Li3CrMo2O6 in C2/m by r2SCAN (remark: not the ground state; doubtful) → crystallographic density Dx 5.513 g/cm3, mean distance to the closest neighbouring atom 2.003 Å, lattice parameter along the a axis 4.863 Å, unit-cell edge length b 8.837 Å, cell length c 5.297 Å, β (conventional cell) 107.4 deg